DFT results

α-tantalum hemicarbide was studied in GGA-PBE, where its near-Fermi-level density of states (DOS, window half-width ≈ 0.2 eV) equals 0.240 states/eV per atom, its ⟨v<sub>F</sub>⟩ equals 4.055 10⁵ m/s, its direction-averaged ω<sub>p</sub> equals 3.549 eV, its Drude plasma frequency for light polarized in the basal plane equals 3.409 eV, its c-axis Drude plasma frequency equals 3.815 eV and its (ρλ)_avg over directions equals 22.98 10⁻¹⁶ Ω m².
Within GGA-PBEsol, vanadium mononitride (P6<sub>3</sub>/mmc) (using the MoN cell parameters) is found to have a near-Fermi-level density of states (DOS, window half-width ≈ 0.2 eV) of 0.465 states/eV per atom and a ⟨v<sub>F</sub>⟩ of 2.643 10⁵ m/s.
In the lab, BiFeO3 (perovskite, R3c) shows an ordered moment of 3.7 μB (for Fe, neutron diffraction). BFO (R3c) (ferromagnetic) was studied in GGA-PBEsol, where its near-Fermi-level density of states (DOS, window half-width ≈ 0.2 eV) equals 0.587 states/eV per atom, its DOS spin polarization near E<sub>F</sub> equals -63.71 % and its highest spin moment of any atom equals 2.596 Bohr magnetons.
SiW (P-6m2) was studied in GGA-PBEsol, where its near-Fermi-level density of states (DOS, window half-width ≈ 0.2 eV) equals 0.322 states/eV per atom and its ⟨v<sub>F</sub>⟩ equals 4.864 10⁵ m/s.
Ag3Sn (Pm-3m) was studied in GGA-PBE, where its near-Fermi-level density of states (DOS, window half-width ≈ 0.2 eV) equals 0.334 states/eV per atom.
AuIn2 (Fm-3m) (+1% biaxial strain in the (001) plane) was studied in GGA-PBE, where its near-Fermi-level density of states (DOS, window half-width ≈ 0.2 eV) equals 0.353 states/eV per atom, its ⟨v<sub>F</sub>⟩ equals 11.38 10⁵ m/s, its strain energy E<sub>s</sub> equals 1.067 meV atom⁻¹ and its mean in-plane normal stress in the tension-positive convention equals 0.744 GPa.
CdNiSe<sub>2</sub> (R3m) ((0001) in-plane biaxial strain of +1.6%, no out-of-plane cell relaxation) was studied in GGA-PBE, where its near-Fermi-level density of states (DOS, window half-width ≈ 0.2 eV) equals 0.739 states/eV per atom, its ⟨v<sub>F</sub>⟩ equals 3.064 10⁵ m/s, its DOS spin polarization near E<sub>F</sub> equals -28.72 %, its highest spin moment of any atom equals 0.789 Bohr magnetons, its strain energy E<sub>s</sub> equals 3.398 meV atom⁻¹ and its mean in-plane normal stress in the tension-positive convention equals 1.645 GPa.
Within DFT-LDA, Al<sub>4</sub>CuRu (Cmmm) ((100) in-plane biaxial strain of +2%, no out-of-plane cell relaxation) is found to have a near-Fermi-level density of states (DOS, window half-width ≈ 0.2 eV) of 0.319 states/eV per atom and a mean in-plane normal stress in the tension-positive convention of 6.059 GPa.
platinum monogermanide (F-43m) was studied in rSCAN, where its near-Fermi-level density of states (DOS, window half-width ≈ 0.2 eV) equals 0.409 states/eV per atom and its ⟨v<sub>F</sub>⟩ equals 9.862 10⁵ m/s.
Ni3Sn2Sb2 (Cm) (+2% biaxial strain in the (001) plane) was studied in DFT-LDA, where its near-Fermi-level density of states (DOS, window half-width ≈ 0.2 eV) equals 0.427 states/eV per atom, its strain energy E<sub>s</sub> equals 7.676 meV atom⁻¹ and its mean in-plane normal stress in the tension-positive convention equals 3.466 GPa.
Within r²SCAN, ZrCrN2 (P4/mmm) is found to have a near-Fermi-level density of states (DOS, window half-width ≈ 0.2 eV) of 0.318 states/eV per atom, a ⟨v<sub>F</sub>⟩ of 6.100 10⁵ m/s, a DOS spin polarization near E<sub>F</sub> of 35.82 % and a highest spin moment of any atom of 3.033 Bohr magnetons.
Zr3N2 (R-3c) (-1.5% biaxial strain in the (10-10) plane) was studied in GGA-PBE, where its near-Fermi-level density of states (DOS, window half-width ≈ 0.2 eV) equals 0.404 states/eV per atom.